Simulation summary

* AgZnGaS3 (silver zinc gallium sulfide) (Cc), temperature: 300, bands: hse06, carriers: holes, doping: 19: r²SCAN's bands fitted to HSE06's (with spin-orbit coupling) E_g used (HSE06+SOC) 2.29 eV
* Mo2SBr2 (Cmcm): r²SCAN's bands fitted to HSE06's (with spin-orbit coupling) E_g used (HSE06+SOC) 1.79 eV
* Zn2GaO2N (Cmc21): r²SCAN's bands fitted to HSE06's (with spin-orbit coupling) E_g used (HSE06+SOC) 2.61 eV
* LiCl (lithium chloride) (P63mc): r²SCAN's bands fitted to HSE06's (with spin-orbit coupling) E_g used (HSE06+SOC) 7.39 eV
* ordered In0.875Al0.125As (F-43m): r²SCAN's bands fitted to HSE06's (with spin-orbit coupling) E_g used (HSE06+SOC) 0.63 eV
* MgHgTe2 (R3m): r²SCAN's bands fitted to HSE06's (with spin-orbit coupling) E_g used (HSE06+SOC) 0.74 eV
* LiAlSi (lithium aluminum silicide) (F-43m): r²SCAN's bands fitted to HSE06's (with spin-orbit coupling) E_g used (HSE06+SOC) 0.47 eV
* TlBrF (P4/mbm), temperature: 900, bands: hse06, carriers: holes, doping: 19: r²SCAN's bands fitted to HSE06's (with spin-orbit coupling) E_g used (HSE06+SOC) 2.25 eV
* Ca2BiO2(AsO4) (Cmc21): r²SCAN's bands fitted to HSE06's (with spin-orbit coupling) E_g used (HSE06+SOC) 4.16 eV
* Al2BiAs (aluminum bismuth arsenide) (I-42d): r²SCAN's bands fitted to HSE06's (with spin-orbit coupling) E_g used (HSE06+SOC) 1.14 eV
* CuHg2AlTe4 (I-4), temperature: 300, bands: hse06, carriers: electrons, doping: 19: r²SCAN's bands fitted to HSE06's (with spin-orbit coupling) E_g used (HSE06+SOC) 0.80 eV
* RbLaSe4 (P4/nbm): r²SCAN's bands fitted to HSE06's (with spin-orbit coupling) E_g used (HSE06+SOC) 1.61 eV
* Ca3SnSe4 (calcium tin selenide) (R-3m), temperature: 600, bands: hse06, carriers: electrons, doping: 19: r²SCAN's bands fitted to HSE06's (with spin-orbit coupling) E_g used (HSE06+SOC) 1.99 eV
* ordered Mg0.5Cd0.5O (Pna21), temperature: 900, bands: hse06, carriers: electrons, doping: 19: r²SCAN's bands fitted to HSE06's (with spin-orbit coupling) E_g used (HSE06+SOC) 2.89 eV
* Cu2ZnSiTeSe3 (Cm): r²SCAN's bands fitted to HSE06's (with spin-orbit coupling) E_g used (HSE06+SOC) 1.31 eV
* MgTeO4 (P2/c), temperature: 900, bands: hse06, carriers: holes, doping: 19: r²SCAN's bands fitted to HSE06's (with spin-orbit coupling) E_g used (HSE06+SOC) 3.65 eV